Calculated properties

amorphous mixed oxide of indium, gallium and zinc in the atomic proportions 1:3:2, O atom (bonded to 3 Ga and 1 Zn; 2.67 Å from the defect) at an O vacancy holding one H (charge -1; as H on metal; the missing O was bonded to 1 Ga and 3 Zn; nearest metals Ga at 1.6 Å, Zn at 1.6 Å, Ga at 2.0 Å, Ga at 3.2 Å and Ga at 3.3 Å) by HSE06 on r²SCAN geometries (remark: such values missed their lab check; a learned potential made the glass; it may ionize in a larger cell; metals trap two of the electrons, and in HSE06 such forms are almost never as stable as charge +1) → NQCC C_Q for ¹⁷O -2.35 MHz